crystal, case, method, remark, quadrupole coupling C_Q of ¹⁷O [MHz], field-gradient asymmetry η
amorphous InGaZnO4, "O atom (bonded to 1 In, 1 Ga and 2 Zn; 2.68 Å from the defect) at interstitial H (charge +1; as a hydroxyl; nearest metals Zn at 2.3 Å, In at 2.5 Å, Zn at 2.6 Å, Ga at 2.6 Å and Zn at 2.8 Å)", r2SCAN meta-GGA, such values missed their lab check; a learned potential made the glass, 1.25, 0.73